Within PBE0-D3(BJ)//ωB97X-D3(BJ), the gas-phase dissociative ionization e⁻ + SiMe3(OCH2CF3) → SiMe2(OCH2CF3)⁺ (rearranged) + CH3 + 2 e⁻ (remark: not checked against measurements) is found to have a thermodynamic energy threshold E_thr at 0 K of 9.87 eV. Randomly located aluminum vacancy defects (V_Al) in AlPt [P2_13, no. 198] (6.2 per 100 lattice sites, or 12% of the Al sites, atoms at rest, averaged over directions) was studied in PBEsol + Kubo-Greenwood (remark: not checked against measurements; may be somewhat high, as the method gives the perfect crystal a resistivity too; the host has few or slow carriers, so it may be off severalfold; spin-orbit coupling, which is left out, would probably lower it), where its residual resistivity ρ0 equals 76.8 μΩ·cm and its specific residual resistivity of the defects ρ0/c equals 12 μΩ cm per % of sites. H2 adsorbed on a full inhibitor layer of (dimethylamino)trimethylsilane (bound by SiMe3(NMe2) + H* → SiC3H9* + C2H7N; 0.7 per nm²) on methylated amorphous SiO2 (a model of SiOCH), with 2.8 Si-CH3 and 1.4 OH per nm² (1.45 nm² cell) was studied in transition-state theory on HSE06-D3(BJ)//r2SCAN+rVV10 (remark: r2SCAN+rVV10 missed its lab check on layers' densities and losses; one patch of a glass that a learned potential made; the slab may have a lower form), where its 150 °C rate constant for desorption as the intact molecule, as log10(k/s⁻¹) equals 11.8, its 250 °C rate constant for desorption as the intact molecule, as log10(k/s⁻¹) equals 11.7, its 350 °C rate constant for desorption as the intact molecule, as log10(k/s⁻¹) equals 11.6 and its 450 °C rate constant for desorption as the intact molecule, as log10(k/s⁻¹) equals 11.6. Within r2SCAN with semicore states, an O atom (bonded to 2 In and 1 Ga at 1.81 to 2.20 Å) in amorphous indium-gallium oxide (2:1 In:Ga) (defect-free, quenched sample 2) (remark: such values missed their lab check; a learned potential made the glass) is found to have a ¹⁷O quadrupole coupling constant (C_Q) of -3.86 MHz. An O atom (neighbours Ga at 1.86 Å (which has 4 O), In at 2.10 Å (5 O), In at 2.13 Å (6 O)) in amorphous In-Ga-Zn-O (In:Ga:Zn = 2:2:1) (defect-free, quenched sample 5) was studied in HSE06 ΔSCF on r2SCAN geometries (remark: not checked against measurements; a learned potential made the glass), where its O 1s XPS binding energy shift vs. the mean over O atoms in the defect-free film equals -0.12 eV. The reaction [C5H5N]* + MoO2Cl2 → [C5H5N]·MoO2Cl2 at a full inhibitor layer of pyridine (bound by pyridine → pyridine*; 0.9 per nm²) on amorphous Al2O3 with 7.2 OH per nm² (1.11 nm² cell) was studied in HSE06-D3(BJ)//r2SCAN+rVV10 (remark: not checked against measurements; one patch of a glass that a learned potential made; the slab has a lower form), where its ETS − E(separated reactants) equals -0.21 eV, its Ea from the adsorbed state equals 1.70 eV, its reaction energy before product desorption, relative to the separated reactants equals -0.73 eV and its ΔE, separated reactants → separated products equals 0.61 eV. Within rev-vdW-DF2, an antiparallel-stacked SnS2 bilayer (interlayer sliding, AbC AcB → AbC BaC) (at +2% biaxial strain, sites lettered from the bottom, anions in capitals) (remark: not checked against measurements; sensitive to the choice of valence shells) is found to have a layer-layer binding energy of 16.96 meV/Å², a potential energy barrier for sliding one layer over the other of 22.35 meV per unit cell, a sliding barrier per area ΔE/A of 1.835 meV/Å² and a max. interlayer shear stress of 430 MPa. An In atom (bonded to 6 O and 1 H; to 6 O without the defect; 2.03 Å from the defect) at interstitial H (charge -1; as H on metal; nearest metals In at 1.9 Å, In at 2.0 Å, In at 2.9 Å, In at 3.0 Å and In at 3.2 Å) in amorphous-phase In2O3 was studied in HSE06 on r2SCAN geometries (remark: such values missed their lab check, which had only other elements; a learned potential made the glass; usually not the lowest form at this charge; the sign means little, as η is near 1), where its ¹¹⁵In quadrupole coupling C_Q (eQV_zz/h) equals -116 MHz.